Simulation summary

hydroxylated anatase TiO$_2$(001) slab with 4.7 terminally bound OH per nm² of surface, surface Ti atom (bonded to 5 O, and to O of the adsorbate; 1.5 Å below the adsorbate-free surface's top heavy atom) beside intact adsorbed EtCOOH, θ = 0.78 nm⁻² / HSE06 ΔSCF on r2SCAN+rVV10 geometries (remark: the real surface's full reconstruction is left out; less sure for a transition metal in a compound) / Ti 2p3/2 binding energy shift relative to the substrate peak: 0.20 eV
clean TiN(100) surface, surface Ti atom (bonded to 5 N, and to N of the adsorbate; level with the adsorbate-free surface's top heavy atom; one of 3 alike) beside intact adsorbed Hf(NEtMe)4, θ = 0.56 nm⁻² / PBEsol ΔSCF on r2SCAN+rVV10 geometries (remark: its lab check passed, but had no case like this) / Ti 2p3/2 binding energy shift relative to the substrate peak: 0.13 eV